First-principles data

We ran ωB97X-D3(BJ) on the gas-phase protolysis MoCp(CO)2(NO) + CH3OH → Mo(CH3O)(CO)2(NO) + CpH and found that its S(products) − S(reactants) at 298 K and 1 bar is 19.6 J/(mol K) and its vibrational zero-point term in Δ_rH is -4.5 kJ/mol.
When Co(CH2CHCH2)(CO)2 + SiH2Cl2 → Co(CH2CHCH2)(SiH2Cl)Cl(CO)2 (gas phase, oxidative addition) is calculated with ωB97X-D3(BJ) (remark: a species has a lower, rearranged form), the S(products) − S(reactants) at 298 K and 1 bar is -180.0 J/(mol K) and the vibrational zero-point term in Δ_rH is 7.9 kJ/mol.
When the gas-phase ligand-exchange reaction TaF5 + Al(CH3)2Cl → TaClF4 + Al(CH3)2F is calculated with ωB97X-D3(BJ), the S(products) − S(reactants) at 298 K and 1 bar is 10.2 J/(mol K) and the vibrational zero-point term in Δ_rH is -0.2 kJ/mol.
When the gas-phase reaction Ru(chd)(CO)2 + B(OH)(OSiH3)2 → RuH(OB(OSiH3)2)(chd)(CO)2 (second reactant: a molecular model of boron's hydroxyl; surface modeled: silica; chd: 1,3-cyclohexadiene) is calculated with ωB97X-D3(BJ) (remark: a species has a lower, rearranged form; the path may end in a higher isomer of the product), the S(products) − S(reactants) at 298 K and 1 bar is -203.1 J/(mol K) and the vibrational zero-point term in Δ_rH is -2.1 kJ/mol.
We ran ωB97X-D3(BJ) on the gas-phase reaction Mo(cyclo[CH2CHCHCHCHCHCH])(CO)2 + Si(OH)(NH2)3 → MoH(cyclo[CH2CHCHCHCHCHCH])(OSi(NH2)3)(CO)2 (second reactant: a molecular model of a silanol on nitride; surface modeled: silicon nitride) and found that its S(products) − S(reactants) at 298 K and 1 bar is -195.4 J/(mol K) and its vibrational zero-point term in Δ_rH is -2.8 kJ/mol.
We ran ωB97X-D3(BJ) on Ir(CH2CHCH2)(CO)2 + Si2H6 → Ir(CH2CHCH2)(SiH3)2(CO)2 (gas phase, oxidative addition) and found that its S(products) − S(reactants) at 298 K and 1 bar is -175.0 J/(mol K) and its vibrational zero-point term in Δ_rH is 11.3 kJ/mol.
We ran ωB97X-D3(BJ) on the silyl-transfer reaction Si(OCH3)4 + SiH4 → CH3OSi(OCH3)(SiH3)OCH3 + CH3OH in the gas phase and found that its S(products) − S(reactants) at 298 K and 1 bar is 43.9 J/(mol K) and its vibrational zero-point term in Δ_rH is 5.0 kJ/mol.
When IrH(CO)3 + SiH4 → IrH2(SiH3)(CO)3 (gas phase, oxidative addition) is calculated with ωB97X-D3(BJ), the S(products) − S(reactants) at 298 K and 1 bar is -147.4 J/(mol K) and the vibrational zero-point term in Δ_rH is 11.0 kJ/mol.
When the gas-phase ligand-exchange reaction TiCl4 + Al(CH3)3 → Ti(CH3)Cl3 + Al(CH3)2Cl is calculated with ωB97X-D3(BJ), the S(products) − S(reactants) at 298 K and 1 bar is 18.3 J/(mol K) and the vibrational zero-point term in Δ_rH is 0.1 kJ/mol.
When the gas-phase addition Mo((CH3)3CN)2(N(CH3)2)2 + NH3 → Mo((CH3)3CNH)((CH3)3CN)(N(CH3)2)2(NH2) is calculated with ωB97X-D3(BJ), the S(products) − S(reactants) at 298 K and 1 bar is -191.8 J/(mol K) and the vibrational zero-point term in Δ_rH is 16.0 kJ/mol.
When the gas-phase reaction HN(CH3)2 + Si(OH)(OSiH3)3 → H2O + Si(OSiH3)3(N(CH3)2) (second reactant: a molecular model of a lone silanol; surface modeled: silica) is calculated with ωB97X-D3(BJ), the S(products) − S(reactants) at 298 K and 1 bar is -28.0 J/(mol K) and the vibrational zero-point term in Δ_rH is -6.2 kJ/mol.
We ran ωB97X-D3(BJ) on the vapor-phase conversion of AlCl3 to Al((CH3)3CNH)Cl2 by protonolysis with (CH3)3CNH2 (byproduct HCl) and found that its S(products) − S(reactants) at 298 K and 1 bar is -20.5 J/(mol K) and its vibrational zero-point term in Δ_rH is -11.6 kJ/mol.
We ran ωB97X-D3(BJ) on the gas-phase silylation BCl3 + SiHCl3 → BCl2SiCl3 + HCl and found that its S(products) − S(reactants) at 298 K and 1 bar is -3.0 J/(mol K) and its vibrational zero-point term in Δ_rH is -6.4 kJ/mol.
We ran ωB97X-D3(BJ) on the gas-phase ligand-exchange reaction InCl3 + AlH3 → InHCl2 + AlH2Cl and found that its S(products) − S(reactants) at 298 K and 1 bar is 21.7 J/(mol K) and its vibrational zero-point term in Δ_rH is 2.7 kJ/mol.
We ran ωB97X-D3(BJ) on the gas-phase reaction HF + cyclo[NHSiH2NHSiH2] → NH2SiH2NHSiH2F (second reactant: a molecular model of a silazane ring of two Si; surface modeled: silicon nitride) (remark: a structure keeps a stray imaginary mode) and found that its S(products) − S(reactants) at 298 K and 1 bar is -107.2 J/(mol K) and its vibrational zero-point term in Δ_rH is 12.3 kJ/mol.
When the gas-phase reaction RuCp2 + SiCl(OSiH3)3 → RuCpCl + Si(OSiH3)3(cyclo[CHCHCHCHCH]) (second reactant: a molecular model of a chloride; surface modeled: silica) is calculated with ωB97X-D3(BJ), the S(products) − S(reactants) at 298 K and 1 bar is 35.8 J/(mol K) and the vibrational zero-point term in Δ_rH is -3.0 kJ/mol.